C segregated at the SiO₂/Si(001) interface on the Si site, abrupt interface model, 1.69×10¹⁴ cm⁻² by r2SCAN meta-GGA (remark: an idealized interface; this method failed its lab check) -> energy of segregation from the silicon interior to the interface -0.86 eV, ΔV_dopant (electron energy, SiO₂ − Si) -0.05 eV